Relaxed structures from a DFT study of a neutral In atom on Si's site in H-covered Si(001)-2×1

They can include metastable forms, forms that only their symmetry keeps from distorting, and reference structures, such as a clean host or a free molecule. Many lattices were held, and may come from another functional. Learned potentials proposed many of the starting structures, and made any amorphous part.

A slab (48 H, 1 In and 223 Si atoms, net moment 1 μB), relaxed in r2SCAN+rVV10 with the first 64 atoms held:
272
Lattice="15.3748 0 0 0 15.3748 0 0 0 32.5" pbc="T T F"
H 1.133 1.922 6
H 2.711 1.922 6
H 4.977 1.922 6
H 6.554 1.922 6
H 8.82 1.922 6
H 10.398 1.922 6
H 12.664 1.922 6
H 14.242 1.922 6
H 1.133 5.766 6
H 2.711 5.766 6
H 4.977 5.766 6
H 6.554 5.766 6
H 8.82 5.766 6
H 10.398 5.766 6
H 12.664 5.766 6
H 14.242 5.766 6
H 1.133 9.609 6
H 2.711 9.609 6
H 4.977 9.609 6
H 6.554 9.609 6
H 8.82 9.609 6
H 10.398 9.609 6
H 12.664 9.609 6
H 14.242 9.609 6
H 1.133 13.453 6
H 2.711 13.453 6
H 4.977 13.453 6
H 6.554 13.453 6
H 8.82 13.453 6
H 10.398 13.453 6
H 12.664 13.453 6
H 14.242 13.453 6
Si 0 1.922 6.968
Si 3.844 1.922 6.968
Si 7.687 1.922 6.968
Si 11.531 1.922 6.968
Si 0 5.766 6.968
Si 3.844 5.766 6.968
Si 7.687 5.766 6.968
Si 11.531 5.766 6.968
Si 0 9.609 6.968
Si 3.844 9.609 6.968
Si 7.687 9.609 6.968
Si 11.531 9.609 6.968
Si 0 13.453 6.968
Si 3.844 13.453 6.968
Si 7.687 13.453 6.968
Si 11.531 13.453 6.968
Si 0 0 8.327
Si 3.844 0 8.327
Si 7.687 0 8.327
Si 11.531 0 8.327
Si 0 3.844 8.327
Si 3.844 3.844 8.327
Si 7.687 3.844 8.327
Si 11.531 3.844 8.327
Si 0 7.687 8.327
Si 3.844 7.687 8.327
Si 7.687 7.687 8.327
Si 11.531 7.687 8.327
Si 0 11.531 8.327
Si 3.844 11.531 8.327
Si 7.687 11.531 8.327
Si 11.531 11.531 8.327
Si 1.922 0 9.68
Si 5.766 0 9.686
Si 9.609 0 9.679
Si 13.453 0 9.686
Si 1.922 3.843 9.68
Si 5.766 3.844 9.685
Si 9.609 3.844 9.679
Si 13.453 3.844 9.686
Si 1.922 7.688 9.68
Si 5.765 7.687 9.686
Si 9.609 7.687 9.679
Si 13.453 7.687 9.686
Si 1.922 11.532 9.68
Si 5.765 11.531 9.685
Si 9.609 11.531 9.679
Si 13.453 11.531 9.686
Si 1.922 1.922 11.034
Si 5.766 1.922 11.044
Si 9.609 1.922 11.033
Si 13.452 1.922 11.044
Si 1.921 5.765 11.033
Si 5.765 5.765 11.044
Si 9.609 5.765 11.033
Si 13.452 5.765 11.045
Si 1.921 9.61 11.033
Si 5.765 9.609 11.044
Si 9.608 9.609 11.032
Si 13.452 9.609 11.044
Si 1.922 13.454 11.034
Si 5.765 13.453 11.044
Si 9.609 13.453 11.032
Si 13.452 13.453 11.044
Si 0.006 1.922 12.396
Si 3.838 1.923 12.396
Si 7.694 1.922 12.396
Si 11.523 1.922 12.395
Si 0.006 5.766 12.395
Si 3.837 5.766 12.396
Si 7.694 5.765 12.395
Si 11.523 5.765 12.395
Si 0.006 9.61 12.395
Si 3.837 9.61 12.395
Si 7.694 9.609 12.395
Si 11.523 9.609 12.395
Si 0.006 13.453 12.396
Si 3.838 13.454 12.396
Si 7.694 13.452 12.395
Si 11.523 13.452 12.395
Si 0.007 0 13.753
Si 3.835 0.001 13.754
Si 7.697 -0.001 13.753
Si 11.518 0 13.752
Si 0.008 3.844 13.753
Si 3.832 3.844 13.753
Si 7.697 3.843 13.753
Si 11.518 3.844 13.753
Si 0.008 7.688 13.752
Si 3.831 7.688 13.752
Si 7.697 7.687 13.753
Si 11.518 7.687 13.752
Si 0.009 11.531 13.753
Si 3.832 11.532 13.753
Si 7.697 11.531 13.753
Si 11.518 11.531 13.753
Si 1.921 0.001 15.129
Si 5.768 0.001 15.092
Si 9.608 0 15.133
Si 13.449 0 15.089
Si 1.92 3.845 15.132
Si 5.764 3.844 15.088
Si 9.608 3.844 15.134
Si 13.45 3.844 15.087
Si 1.919 7.688 15.131
Si 5.764 7.688 15.087
Si 9.607 7.687 15.133
Si 13.45 7.687 15.087
Si 1.92 11.532 15.132
Si 5.764 11.531 15.088
Si 9.607 11.53 15.134
Si 13.45 11.53 15.088
Si 5.766 1.924 16.44
Si 13.448 1.923 16.437
Si 5.763 5.766 16.436
Si 13.449 5.766 16.436
Si 5.763 9.609 16.436
Si 13.449 9.609 16.436
Si 5.766 13.451 16.439
Si 13.448 13.451 16.437
Si 1.918 1.921 16.496
Si 9.607 1.922 16.5
Si 1.918 5.767 16.497
Si 9.606 5.766 16.501
Si 1.918 9.61 16.498
Si 9.607 9.608 16.5
Si 1.918 13.456 16.495
Si 9.607 13.452 16.5
Si 3.873 1.921 17.821
Si 7.656 1.926 17.83
Si 11.559 1.925 17.827
Si 15.339 1.921 17.822
Si 3.873 5.767 17.822
Si 7.65 5.767 17.825
Si 11.561 5.767 17.826
Si 15.338 5.766 17.823
Si 3.873 9.61 17.822
Si 7.651 9.607 17.825
Si 11.561 9.606 17.827
Si 15.337 9.609 17.823
Si 7.655 13.449 17.83
Si 11.559 13.449 17.828
Si 3.873 13.456 17.821
Si 15.339 13.455 17.821
Si 3.887 0 19.181
Si 7.637 -0.001 19.185
Si 11.577 -0.001 19.181
Si 15.323 0.001 19.181
Si 3.884 3.843 19.176
Si 11.573 3.847 19.187
Si 15.325 3.842 19.177
Si 7.644 3.851 19.192
Si 3.886 7.688 19.181
Si 7.637 7.687 19.187
Si 11.575 7.686 19.188
Si 15.32 7.688 19.181
Si 3.884 11.534 19.175
Si 7.643 11.523 19.191
Si 11.574 11.525 19.187
Si 15.325 11.535 19.176
Si 1.917 0.001 20.44
Si 1.918 3.844 20.437
Si 1.916 7.688 20.438
Si 9.605 7.685 20.446
Si 1.917 11.532 20.437
Si 9.608 15.373 20.439
Si 9.61 3.865 20.46
Si 9.61 11.508 20.459
Si 5.761 0.001 20.636
Si 13.449 0 20.638
Si 5.757 3.841 20.626
Si 13.454 3.842 20.63
Si 5.758 7.688 20.634
Si 13.45 7.688 20.64
Si 5.757 11.536 20.625
Si 13.455 11.534 20.629
Si 1.917 1.924 21.757
Si 9.609 1.926 21.757
Si 1.916 5.766 21.756
Si 9.604 5.791 21.804
Si 1.916 9.61 21.756
Si 9.607 9.58 21.802
Si 9.609 13.446 21.757
Si 1.917 13.453 21.757
Si 5.758 1.926 22.033
Si 13.447 1.924 22.03
Si 5.751 5.761 22.028
Si 13.449 5.757 22.026
Si 5.751 9.616 22.028
Si 13.45 9.62 22.025
Si 5.757 13.45 22.033
Si 13.448 13.452 22.031
Si 7.797 1.921 23.248
Si 7.767 9.619 23.247
Si 7.797 13.454 23.248
Si 0.107 1.924 23.257
Si 3.723 1.924 23.261
Si 11.413 1.928 23.262
Si 0.106 5.765 23.255
Si 3.722 5.766 23.258
Si 7.765 5.762 23.252
Si 11.439 5.792 23.285
Si 0.107 9.61 23.255
Si 3.722 9.611 23.258
Si 11.441 9.584 23.284
Si 11.414 13.448 23.263
Si 0.108 13.452 23.258
Si 3.723 13.452 23.261
Si 0.712 0.001 24.475
Si 3.117 0.001 24.477
Si 8.406 0 24.479
Si 10.809 0.001 24.478
Si 0.712 3.845 24.476
Si 3.116 3.846 24.479
Si 8.409 3.849 24.48
Si 10.813 3.856 24.479
Si 0.711 7.688 24.473
Si 3.117 7.688 24.477
Si 0.712 11.53 24.476
Si 3.116 11.531 24.479
Si 8.409 11.527 24.481
Si 10.814 11.52 24.48
Si 11.041 7.69 24.613
In 8.438 7.687 24.986
H 11.947 7.69 25.802
H 0.176 0.001 25.868
H 3.653 0.001 25.87
H 7.861 0 25.868
H 11.343 0 25.871
H 0.174 3.844 25.868
H 3.655 3.845 25.87
H 7.87 3.822 25.871
H 11.337 3.833 25.877
H 0.175 7.688 25.866
H 3.653 7.688 25.869
H 0.173 11.532 25.868
H 3.655 11.532 25.871
H 11.338 11.54 25.877
H 7.866 11.551 25.871
H 7.669 7.699 26.53

A slab (48 H, 1 In and 223 Si atoms, net moment 1 μB), relaxed in r2SCAN+rVV10 with the first 64 atoms held:
272
Lattice="15.3748 0 0 0 15.3748 0 0 0 32.5" pbc="T T F"
H 1.133 1.922 6
H 2.711 1.922 6
H 4.977 1.922 6
H 6.554 1.922 6
H 8.82 1.922 6
H 10.398 1.922 6
H 12.664 1.922 6
H 14.242 1.922 6
H 1.133 5.766 6
H 2.711 5.766 6
H 4.977 5.766 6
H 6.554 5.766 6
H 8.82 5.766 6
H 10.398 5.766 6
H 12.664 5.766 6
H 14.242 5.766 6
H 1.133 9.609 6
H 2.711 9.609 6
H 4.977 9.609 6
H 6.554 9.609 6
H 8.82 9.609 6
H 10.398 9.609 6
H 12.664 9.609 6
H 14.242 9.609 6
H 1.133 13.453 6
H 2.711 13.453 6
H 4.977 13.453 6
H 6.554 13.453 6
H 8.82 13.453 6
H 10.398 13.453 6
H 12.664 13.453 6
H 14.242 13.453 6
Si 0 1.922 6.968
Si 3.844 1.922 6.968
Si 7.687 1.922 6.968
Si 11.531 1.922 6.968
Si 0 5.766 6.968
Si 3.844 5.766 6.968
Si 7.687 5.766 6.968
Si 11.531 5.766 6.968
Si 0 9.609 6.968
Si 3.844 9.609 6.968
Si 7.687 9.609 6.968
Si 11.531 9.609 6.968
Si 0 13.453 6.968
Si 3.844 13.453 6.968
Si 7.687 13.453 6.968
Si 11.531 13.453 6.968
Si 0 0 8.327
Si 3.844 0 8.327
Si 7.687 0 8.327
Si 11.531 0 8.327
Si 0 3.844 8.327
Si 3.844 3.844 8.327
Si 7.687 3.844 8.327
Si 11.531 3.844 8.327
Si 0 7.687 8.327
Si 3.844 7.687 8.327
Si 7.687 7.687 8.327
Si 11.531 7.687 8.327
Si 0 11.531 8.327
Si 3.844 11.531 8.327
Si 7.687 11.531 8.327
Si 11.531 11.531 8.327
Si 1.922 0 9.68
Si 5.766 0 9.686
Si 9.609 0 9.679
Si 13.453 0.001 9.686
Si 1.922 3.844 9.679
Si 5.766 3.844 9.686
Si 9.609 3.844 9.679
Si 13.453 3.844 9.686
Si 1.922 7.688 9.68
Si 5.766 7.687 9.686
Si 9.609 7.687 9.679
Si 13.453 7.688 9.686
Si 1.922 11.531 9.68
Si 5.766 11.531 9.686
Si 9.609 11.531 9.679
Si 13.453 11.531 9.685
Si 1.923 1.923 11.034
Si 5.767 1.923 11.045
Si 9.61 1.922 11.033
Si 13.454 1.922 11.045
Si 1.923 5.766 11.034
Si 5.767 5.766 11.045
Si 9.61 5.765 11.033
Si 13.453 5.766 11.044
Si 1.923 9.609 11.034
Si 5.767 9.609 11.045
Si 9.61 9.609 11.033
Si 13.454 9.609 11.045
Si 1.923 13.453 11.035
Si 5.767 13.453 11.045
Si 9.61 13.453 11.033
Si 13.452 13.453 11.043
Si 0.008 1.922 12.397
Si 3.839 1.923 12.396
Si 7.696 1.922 12.396
Si 11.525 1.922 12.396
Si 0.007 5.766 12.396
Si 3.838 5.766 12.396
Si 7.696 5.765 12.397
Si 11.525 5.766 12.396
Si 0.008 9.609 12.397
Si 3.839 9.609 12.396
Si 7.696 9.609 12.397
Si 11.525 9.61 12.396
Si 0.005 13.453 12.395
Si 3.839 13.453 12.397
Si 7.696 13.453 12.396
Si 11.525 13.453 12.395
Si 0.013 0 13.754
Si 3.838 0.001 13.754
Si 7.701 0 13.754
Si 11.522 0 13.753
Si 0.012 3.845 13.755
Si 3.836 3.845 13.754
Si 7.7 3.844 13.755
Si 11.522 3.844 13.754
Si 0.012 7.686 13.755
Si 3.836 7.687 13.754
Si 7.7 7.687 13.755
Si 11.521 7.687 13.754
Si 0.012 11.531 13.754
Si 3.837 11.531 13.753
Si 7.701 11.531 13.754
Si 11.522 11.531 13.753
Si 5.77 0 15.091
Si 9.612 0 15.134
Si 13.454 0.001 15.089
Si 1.924 3.845 15.134
Si 5.768 3.844 15.091
Si 9.611 3.844 15.135
Si 13.453 3.845 15.091
Si 1.924 7.687 15.134
Si 5.768 7.687 15.09
Si 9.611 7.687 15.135
Si 13.452 7.687 15.092
Si 1.925 11.533 15.129
Si 5.77 11.531 15.09
Si 9.612 11.531 15.134
Si 13.453 11.531 15.089
Si 1.925 15.373 15.13
Si 5.77 1.923 16.439
Si 13.455 1.924 16.439
Si 5.767 5.766 16.439
Si 13.453 5.766 16.443
Si 5.769 9.609 16.439
Si 13.453 9.607 16.44
Si 5.775 13.453 16.44
Si 13.461 13.453 16.436
Si 1.923 1.919 16.494
Si 9.612 1.921 16.501
Si 1.925 5.766 16.502
Si 9.609 5.765 16.503
Si 1.921 9.613 16.494
Si 9.611 9.609 16.501
Si 1.937 13.453 16.5
Si 9.614 13.452 16.501
Si 3.875 1.916 17.818
Si 7.659 1.923 17.83
Si 11.565 1.921 17.83
Si 15.344 1.92 17.824
Si 3.88 5.766 17.83
Si 7.655 5.765 17.831
Si 11.559 5.765 17.837
Si 15.343 5.766 17.829
Si 3.874 9.617 17.818
Si 7.657 9.609 17.83
Si 11.562 9.608 17.832
Si 15.342 9.611 17.824
Si 3.892 13.453 17.834
Si 7.662 13.453 17.832
Si 11.572 13.452 17.821
Si 15.356 13.452 17.817
Si 3.91 0.004 19.189
Si 7.651 0.002 19.19
Si 3.888 3.832 19.173
Si 7.635 3.845 19.19
Si 11.581 3.844 19.194
Si 15.323 3.841 19.181
Si 3.887 7.701 19.172
Si 7.633 7.686 19.189
Si 11.578 7.683 19.197
Si 15.321 7.691 19.181
Si 3.909 11.528 19.189
Si 7.65 11.529 19.19
Si 11.591 11.533 19.181
Si 15.344 11.535 19.177
Si 11.592 15.371 19.18
Si 15.346 15.37 19.176
Si 1.938 0 20.441
Si 9.626 0.002 20.44
Si 1.919 3.838 20.435
Si 1.918 7.695 20.435
Si 1.937 11.532 20.441
Si 9.626 11.528 20.441
Si 9.597 3.838 20.466
Si 9.591 7.691 20.469
Si 5.751 3.831 20.634
Si 13.453 3.843 20.649
Si 5.749 7.701 20.633
Si 13.452 7.686 20.649
Si 13.473 11.537 20.625
Si 13.474 15.367 20.624
Si 5.783 0.009 20.652
Si 5.782 11.522 20.652
Si 1.881 5.766 21.739
Si 1.941 1.921 21.763
Si 9.637 1.911 21.779
Si 9.683 5.762 21.756
Si 1.941 9.611 21.763
Si 9.635 9.618 21.779
Si 1.938 13.453 21.761
Si 9.626 13.453 21.754
Si 13.481 1.905 22.02
Si 5.698 5.766 21.971
Si 13.434 5.765 22.048
Si 13.479 9.623 22.021
Si 5.781 13.453 22.035
Si 13.472 13.452 22.025
Si 5.801 1.929 22.062
Si 5.801 9.602 22.063
Si 3.689 5.767 23.224
Si 11.439 13.451 23.249
Si 0.131 1.918 23.257
Si 3.75 1.924 23.267
Si 7.851 1.885 23.295
Si 11.466 1.903 23.254
Si 0.097 5.765 23.267
Si 11.411 5.764 23.327
Si 0.129 9.614 23.257
Si 3.749 9.608 23.267
Si 7.849 9.645 23.296
Si 11.463 9.623 23.256
Si 0.127 13.453 23.258
Si 3.746 13.453 23.264
Si 7.819 13.453 23.252
In 7.644 5.766 23.661
Si 3.136 0.001 24.482
Si 0.721 3.842 24.477
Si 10.9 3.786 24.525
Si 3.125 3.851 24.469
Si 0.719 7.69 24.477
Si 3.124 7.682 24.469
Si 10.892 7.74 24.528
Si 0.731 11.533 24.48
Si 3.135 11.531 24.482
Si 10.836 11.54 24.476
Si 8.432 11.568 24.473
Si 8.432 15.338 24.473
Si 0.731 15.373 24.479
Si 10.836 15.363 24.476
Si 8.526 3.618 24.715
Si 8.517 7.913 24.722
H 0.191 -0.001 25.871
H 0.184 3.836 25.87
H 11.558 3.784 25.865
H 3.669 3.88 25.858
H 0.182 7.695 25.869
H 3.668 7.652 25.859
H 11.552 7.742 25.867
H 0.19 11.532 25.871
H 3.669 11.534 25.876
H 11.382 11.546 25.865
H 7.896 11.565 25.866
H 7.896 15.342 25.866
H 3.67 15.373 25.876
H 11.383 15.357 25.865
H 8.147 3.326 26.13
H 8.146 8.22 26.136

A slab (48 H, 1 In and 223 Si atoms, net moment 1 μB), relaxed in r2SCAN+rVV10 with the first 64 atoms held:
272
Lattice="15.3748 0 0 0 15.3748 0 0 0 32.5" pbc="T T F"
H 1.133 1.922 6
H 2.711 1.922 6
H 4.977 1.922 6
H 6.554 1.922 6
H 8.82 1.922 6
H 10.398 1.922 6
H 12.664 1.922 6
H 14.242 1.922 6
H 1.133 5.766 6
H 2.711 5.766 6
H 4.977 5.766 6
H 6.554 5.766 6
H 8.82 5.766 6
H 10.398 5.766 6
H 12.664 5.766 6
H 14.242 5.766 6
H 1.133 9.609 6
H 2.711 9.609 6
H 4.977 9.609 6
H 6.554 9.609 6
H 8.82 9.609 6
H 10.398 9.609 6
H 12.664 9.609 6
H 14.242 9.609 6
H 1.133 13.453 6
H 2.711 13.453 6
H 4.977 13.453 6
H 6.554 13.453 6
H 8.82 13.453 6
H 10.398 13.453 6
H 12.664 13.453 6
H 14.242 13.453 6
Si 0 1.922 6.968
Si 3.844 1.922 6.968
Si 7.687 1.922 6.968
Si 11.531 1.922 6.968
Si 0 5.766 6.968
Si 3.844 5.766 6.968
Si 7.687 5.766 6.968
Si 11.531 5.766 6.968
Si 0 9.609 6.968
Si 3.844 9.609 6.968
Si 7.687 9.609 6.968
Si 11.531 9.609 6.968
Si 0 13.453 6.968
Si 3.844 13.453 6.968
Si 7.687 13.453 6.968
Si 11.531 13.453 6.968
Si 0 0 8.327
Si 3.844 0 8.327
Si 7.687 0 8.327
Si 11.531 0 8.327
Si 0 3.844 8.327
Si 3.844 3.844 8.327
Si 7.687 3.844 8.327
Si 11.531 3.844 8.327
Si 0 7.687 8.327
Si 3.844 7.687 8.327
Si 7.687 7.687 8.327
Si 11.531 7.687 8.327
Si 0 11.531 8.327
Si 3.844 11.531 8.327
Si 7.687 11.531 8.327
Si 11.531 11.531 8.327
Si 1.922 0 9.68
Si 5.766 0 9.685
Si 9.609 0 9.68
Si 13.453 0.001 9.684
Si 1.922 3.844 9.68
Si 5.766 3.844 9.685
Si 9.609 3.844 9.68
Si 13.453 3.843 9.686
Si 1.922 7.688 9.68
Si 5.765 7.687 9.685
Si 9.609 7.688 9.68
Si 13.453 7.688 9.686
Si 1.922 11.531 9.68
Si 5.765 11.531 9.685
Si 9.609 11.532 9.68
Si 13.453 11.53 9.684
Si 1.922 1.921 11.034
Si 5.765 1.922 11.044
Si 9.609 1.922 11.034
Si 13.453 1.922 11.045
Si 1.922 5.766 11.033
Si 5.765 5.766 11.044
Si 9.609 5.766 11.033
Si 13.452 5.765 11.043
Si 1.922 9.61 11.034
Si 5.766 9.609 11.044
Si 9.61 9.61 11.034
Si 13.453 9.61 11.045
Si 1.922 13.453 11.035
Si 5.766 13.453 11.042
Si 9.609 13.453 11.035
Si 13.453 13.453 11.039
Si 0.007 1.921 12.397
Si 3.838 1.922 12.396
Si 7.693 1.922 12.396
Si 11.524 1.922 12.397
Si 0.006 5.766 12.394
Si 3.838 5.766 12.395
Si 7.694 5.766 12.395
Si 11.525 5.766 12.395
Si 0.007 9.61 12.397
Si 3.839 9.61 12.396
Si 7.693 9.61 12.396
Si 11.524 9.611 12.397
Si 0.003 13.453 12.392
Si 3.84 13.453 12.396
Si 7.692 13.453 12.396
Si 11.528 13.453 12.392
Si 3.835 0 13.754
Si 7.696 0 13.754
Si 0.009 3.844 13.752
Si 3.834 3.844 13.753
Si 7.698 3.844 13.753
Si 11.522 3.845 13.753
Si 0.009 7.687 13.752
Si 3.834 7.688 13.753
Si 7.698 7.687 13.753
Si 11.522 7.688 13.753
Si 0.007 11.534 13.751
Si 3.835 11.532 13.754
Si 7.696 11.532 13.754
Si 11.524 11.535 13.752
Si 0.007 15.372 13.751
Si 11.524 15.372 13.751
Si 5.765 0 15.095
Si 13.453 0.002 15.093
Si 1.921 3.844 15.129
Si 5.766 3.844 15.089
Si 9.61 3.844 15.13
Si 13.453 3.845 15.091
Si 1.921 7.687 15.129
Si 5.766 7.687 15.089
Si 9.61 7.687 15.13
Si 13.453 7.687 15.091
Si 1.92 11.538 15.126
Si 5.765 11.531 15.095
Si 9.61 11.537 15.127
Si 13.453 11.529 15.093
Si 1.921 15.368 15.126
Si 9.61 15.368 15.126
Si 5.765 1.926 16.445
Si 13.452 1.926 16.443
Si 5.766 5.765 16.44
Si 13.453 5.766 16.441
Si 5.765 9.605 16.445
Si 13.452 9.606 16.444
Si 13.452 13.453 16.438
Si 1.913 1.915 16.486
Si 9.618 1.915 16.486
Si 1.922 5.766 16.497
Si 9.61 5.766 16.497
Si 1.913 9.616 16.486
Si 9.618 9.615 16.487
Si 1.929 13.453 16.502
Si 5.765 13.453 16.451
Si 9.601 13.452 16.503
Si 3.86 1.915 17.812
Si 7.671 1.912 17.811
Si 11.56 1.925 17.828
Si 15.345 1.926 17.827
Si 3.874 5.766 17.823
Si 7.657 5.765 17.823
Si 11.562 5.765 17.827
Si 15.345 5.766 17.827
Si 3.859 9.618 17.811
Si 7.67 9.616 17.812
Si 11.56 9.605 17.829
Si 15.345 9.606 17.827
Si 3.88 13.454 17.844
Si 7.649 13.452 17.844
Si 11.557 13.452 17.82
Si 15.347 13.453 17.82
Si 3.893 0.011 19.2
Si 7.637 0.01 19.2
Si 3.868 3.834 19.174
Si 7.661 3.831 19.172
Si 11.568 3.847 19.189
Si 15.336 3.848 19.189
Si 3.869 7.7 19.173
Si 7.661 7.697 19.175
Si 11.568 7.682 19.19
Si 15.336 7.684 19.189
Si 3.893 11.521 19.2
Si 7.638 11.519 19.2
Si 11.571 11.532 19.177
Si 15.334 11.533 19.176
Si 11.571 15.372 19.176
Si 15.334 15.373 19.176
Si 1.919 0.006 20.451
Si 9.611 0.005 20.451
Si 5.766 3.759 20.544
Si 1.92 3.86 20.473
Si 9.61 3.859 20.472
Si 1.92 7.671 20.472
Si 9.61 7.669 20.473
Si 5.763 7.769 20.545
Si 1.919 11.525 20.45
Si 9.611 11.524 20.452
Si 13.452 3.842 20.627
Si 13.453 7.687 20.628
Si 13.453 11.542 20.614
Si 13.452 15.362 20.613
Si 5.765 0.014 20.664
Si 5.765 11.516 20.664
Si 1.915 1.929 21.774
Si 9.616 1.928 21.774
Si 1.895 5.766 21.833
Si 9.636 5.763 21.834
Si 1.915 9.602 21.774
Si 9.616 9.601 21.774
Si 1.921 13.453 21.761
Si 9.608 13.452 21.762
Si 13.453 1.901 21.996
Si 13.453 5.765 22.018
Si 13.453 9.628 21.996
Si 13.452 13.452 22.021
Si 5.766 1.949 22.089
Si 5.765 9.58 22.088
Si 5.765 13.452 22.053
In 5.767 5.764 22.226
Si 0.082 1.907 23.246
Si 11.449 1.907 23.246
Si 0.082 9.622 23.246
Si 11.448 9.623 23.246
Si 3.7 1.956 23.301
Si 7.831 1.955 23.301
Si 0.057 5.765 23.281
Si 11.475 5.765 23.28
Si 3.7 9.574 23.301
Si 7.83 9.572 23.301
Si 0.107 13.452 23.254
Si 3.724 13.452 23.268
Si 7.805 13.451 23.268
Si 11.422 13.451 23.255
Si 3.57 5.766 23.464
Si 7.963 5.762 23.466
Si 3.11 0.003 24.482
Si 8.42 0.001 24.483
Si 0.585 3.817 24.508
Si 10.951 3.817 24.508
Si 0.584 7.712 24.509
Si 10.948 7.712 24.508
Si 0.703 11.532 24.475
Si 3.11 11.527 24.483
Si 8.418 11.526 24.483
Si 10.824 11.532 24.475
Si 0.703 15.372 24.474
Si 10.826 15.372 24.475
Si 2.975 3.809 24.595
Si 8.561 3.807 24.598
Si 2.973 7.721 24.597
Si 8.558 7.719 24.596
H 11.57 3.791 25.866
H 15.342 3.792 25.866
H 11.567 7.738 25.866
H 15.34 7.738 25.867
H 0.161 11.534 25.866
H 3.635 11.537 25.88
H 7.893 11.536 25.88
H 11.366 11.534 25.866
H 0.161 15.37 25.865
H 3.634 15.367 25.88
H 7.895 15.366 25.88
H 11.367 15.37 25.866
H 3.485 3.745 25.997
H 8.051 3.742 25.999
H 3.484 7.785 25.997
H 8.049 7.784 25.998
